DFT results

We ran r2SCAN+rVV10 on single N atom on free-standing 1H-WS2 (monolayer), two S vacancies, one per face, at the shortest possible distance (at its landing spot on the sheet) and found that its harmonic wavenumber of the guest with the sheet held still (highest mode) is 711 cm-1, its harmonic wavenumber of the guest with the sheet held still (2nd highest mode) is 702 cm-1 and its harmonic wavenumber of the guest with the sheet held still (3rd highest mode) is 447 cm-1.
When O-site N near the a-Al2O3/a-InGaZnO4 interface (at a depth of 1.8 Å in amorphous InGaZnO4 from interface 2, with 2 In and 2 Zn nearest neighbors) is calculated with HSE06 (remark: one site in one model; includes a wider rearrangement of the stack; not converged with the cell's size; an unsure charge correction; this method missed its lab check), the effective correlation energy U (charge +4) is 0.80 eV, the effective correlation energy U (charge +3) is 0.50 eV and the effective correlation energy U (charge +2) is -1.66 eV.